DFT results

We ran DD-r2SCAN on an Y–N defect pair (Y_Hf–N_O) in monoclinic HfO2 (most stable geometry for each charge state) (remark: the supercell may bias an open shell's anisotropy; not checked against measurements) and found that its sensitivity of the defect formation energy to biaxial tensile strain in the (001) plane, charge state +3, electron chemical potential at the VBM is -140 meV/% and its ∂E_form/∂ε for [100] uniaxial loading with free lateral relaxation, tensile strain positive, charge +3, Fermi energy at the VBM is -73 meV/%. We ran HSE on a Zr–C defect pair (Zr_Al–C_O) in α-Al2O3 in #167 (most stable geometry for each charge state) (remark: the supercell may bias an open shell's anisotropy; not checked against measurements) and found that its dE_f/dε for biaxial strain in the (001) plane, tension positive, q = 0 is -425 meV/%, its dE_f/dε for uniaxial stress ∥ [100] (ε > 0 in tension, q = 0, min. over orientations) is -157 meV/% and its strain derivative of the defect formation energy for uniaxial stress along [100] (tensile strain positive), charge state 0, maximum over defect orientations is -140 meV/%. When a Zr–Ca defect pair (Zr_Ga–Ca_Ga) in monoclinic Ga2O3 (most stable geometry for each charge state) is calculated with HSEsol (remark: the supercell may bias an open shell's anisotropy; not checked against measurements), the sensitivity of the defect formation energy to biaxial tensile strain in the (001) plane, charge state +1, electron chemical potential at the VBM is -316 meV/% and the ∂E_form/∂ε for [100] uniaxial loading with free lateral relaxation, tensile strain positive, charge +1, Fermi energy at the VBM is -56 meV/%. We ran r²SCAN on a S–P defect pair (S_O–P_Si) in quartz (SiO2) in #154 (most stable geometry for each charge state) (remark: the pair may not be bound; the supercell may bias an open shell's anisotropy; not checked against measurements) and found that its sensitivity of the defect formation energy to biaxial tensile strain in the (001) plane, charge state +2, electron chemical potential at the VBM is 10 meV/%, its dE_f/dε for uniaxial stress ∥ [100] (ε > 0 in tension, q = +2, E_F = E_VBM, min. over orientations) is -22 meV/% and its max. dE_f/dε over orientations (uniaxial stress ∥ [100], tensile ε > 0, q = +2, E_F = E_VBM) is 33 meV/%. We ran HSE on a vacancy–Ga defect pair (V_In–Ga_In) in bixbyite In2O3 (most stable geometry for each charge state) (remark: the supercell may bias an open shell's anisotropy; not checked against measurements) and found that its (dE_f/dε_∥)_min over orientations, (001) biaxial strain, tension positive, q = 0 is 44 meV/%, its (dE_f/dε_∥)_max over orientations, (001) biaxial strain, tension positive, q = 0 is 69 meV/%, its dE_f/dε for uniaxial stress ∥ [110] (ε > 0 in tension, q = 0, min. over orientations) is -25 meV/% and its strain derivative of the defect formation energy for uniaxial stress along [110] (tensile strain positive), charge state 0, maximum over defect orientations is 69 meV/%.